Crystal  Case  Method  Result
the second transition state in the aqueous cleavage of the Si-Si bond of SiH2(OH)-SiH2OH (a cluster model of silicon) by water  3 further explicit waters, in pure water, associative path; at this point: Si-Si breaks  ωB97M-V/SMD//B3LYP-D4  Si-Si Wiberg bond order (bond to the leaving group) 0.35; intrinsic atomic orbital charge on the central Si 1.24 e; intrinsic atomic orbital charge on the leaving Si 0.26 e
the intermediate in the aqueous cleavage of the Si-Si bond of Si(SiH3)F2-SiH3 (a cluster model of silicon) by HF  2 further explicit waters, etchant at 1 mol/L, associative path; at this point: adduct  ωB97M-V/SMD//B3LYP-D4  Si-Si Wiberg bond order (bond to the leaving group) 0.93; intrinsic atomic orbital charge on the central Si 1.19 e; intrinsic atomic orbital charge on the leaving Si 0.33 e
the first transition state in the aqueous cleavage of the Si-Si bond of Si(OH)-Si under the dimer of a nine-atom cage cut from Si(100) and capped with H (a cluster model of silicon) by HF  3 further explicit waters, etchant at 1 mol/L, associative path; at this point: Si-F forms and 2 H transfers  ωB97M-V/SMD//B3LYP-D4  Si-Si Wiberg bond order (bond to the leaving group) 0.83; intrinsic atomic orbital charge on the central Si 0.72 e; intrinsic atomic orbital charge on the leaving Si 0.09 e; Si-F Wiberg bond order (forming bond) 0.26
the second transition state in the aqueous oxidation of the Si-Si bond of SiH2-SiH2 in the ring SiH2(SiH2)5 (a cluster model of amorphous silicon) by HO2⁻  3 further explicit waters, etchant at 1 mol/L, multistep oxidation; at this point: Si-O forms, Si-Si breaks, O-O breaks and H transfer  ωB97M-V/SMD//B3LYP-D4  Si-Si Wiberg bond order (bond to the leaving group) 0.62; intrinsic atomic orbital charge on the central Si 0.60 e; intrinsic atomic orbital charge on the leaving Si 0.09 e
first transition state in the aqueous oxidation of the Si-Si bond of Si(OH)3-SiH3 (a cluster model of silicon) by H2O2  6 further explicit waters, etchant at 1 mol/L, multistep oxidation; at this point: Si-O forms and H transfer  ωB97M-V/SMD//B3LYP-D4  Si-Si Wiberg bond order (bond to the leaving group) 0.86; intrinsic atomic orbital charge on the central Si 1.51 e; intrinsic atomic orbital charge on the leaving Si 0.28 e; Si-O Wiberg bond order (forming bond) 0.33
first intermediate in the aqueous oxidation of the Si-Si bond of SiF3-SiH3 (a cluster model of silicon) by H2O2  3 further explicit waters, etchant at 1 mol/L, multistep oxidation; at this point: adduct  ωB97M-V/SMD//B3LYP-D4  Si-Si Wiberg bond order (bond to the leaving group) 0.90; intrinsic atomic orbital charge on the central Si 1.65 e; intrinsic atomic orbital charge on the leaving Si 0.32 e; Si-O Wiberg bond order (new bond) 0.34
first transition state in the aqueous cleavage of the Si-Si bond of Si(SiH3)(OH)2-SiH3 (a cluster model of silicon) by NH3  3 further explicit waters, etchant at 1 mol/L, associative path; at this point: Si-N forms  ωB97M-V/SMD//B3LYP-D4  Si-Si Wiberg bond order (bond to the leaving group) 0.93; intrinsic atomic orbital charge on the central Si 1.06 e; intrinsic atomic orbital charge on the leaving Si 0.33 e; Si-N Wiberg bond order (forming bond) 0.19
the first intermediate in the aqueous cleavage of the Si-Si bond of SiHF2-SiH3 (a cluster model of silicon) by OH⁻  3 further explicit waters, etchant at 1 mol/L, associative path; at this point: adduct  ωB97M-V/SMD//B3LYP-D4  Si-Si Wiberg bond order (bond to the leaving group) 0.90; intrinsic atomic orbital charge on the central Si 1.32 e; intrinsic atomic orbital charge on the leaving Si 0.26 e; Si-O Wiberg bond order (new bond) 0.67
the first transition state in the aqueous cleavage of the Si-Si bond of Si(SiH3)(OH)2-SiH3 (a cluster model of silicon) by F⁻  3 further explicit waters, etchant at 1 mol/L, associative path; at this point: Si-F forms  ωB97M-V/SMD//B3LYP-D4  Si-Si Wiberg bond order (bond to the leaving group) 0.94; intrinsic atomic orbital charge on the central Si 1.09 e; intrinsic atomic orbital charge on the leaving Si 0.35 e; Si-F Wiberg bond order (forming bond) 0.15
transition state in the aqueous oxidation of the Si-Si bond of Si(SiH3)3-SiH3 (a cluster model of silicon) by peracetic acid  3 further explicit waters, etchant at 1 mol/L, one-step oxidation; at this point: 2 Si-O bonds form, Si-Si breaks, O-O breaks and 3 H transfers  ωB97M-V/SMD//B3LYP-D4  Si-Si Wiberg bond order (bond to the leaving group) 0.74; intrinsic atomic orbital charge on the central Si -0.20 e; intrinsic atomic orbital charge on the leaving Si 0.64 e; Si-O Wiberg bond order (forming bond) 0.14
first intermediate in the aqueous cleavage of the Si-Si bond of Si(OH)-Si across the dimer of a nine-atom cage cut from Si(100) and capped with H (a cluster model of silicon) by HF2⁻  3 further explicit waters, etchant at 1 mol/L, associative path; at this point: adduct  ωB97M-V/SMD//B3LYP-D4  Si-Si Wiberg bond order (bond to the leaving group) 0.90; intrinsic atomic orbital charge on the central Si 0.78 e; intrinsic atomic orbital charge on the leaving Si -0.02 e; Si-F Wiberg bond order (new bond) 0.31
first transition state in the aqueous cleavage of the Si-Si bond of SiH(SiH3)2-SiH3 (a cluster model of silicon) by HO2⁻ (keeping its O-O bond)  3 further explicit waters, etchant at 1 mol/L, associative path; at this point: Si-O forms  ωB97M-V/SMD//B3LYP-D4  Si-Si Wiberg bond order (bond to the leaving group) 0.98; intrinsic atomic orbital charge on the central Si 0.12 e; intrinsic atomic orbital charge on the leaving Si 0.40 e; Si-O Wiberg bond order (forming bond) 0.17